First-principles data

| Formula | Space group | Functional | Remark | Highest zone-center phonon [cm-1] |
|---|---|---|---|---|
| Mg2Cd2Hg2TeS5 | C2 | r²SCAN | without LO-TO splitting | 338 |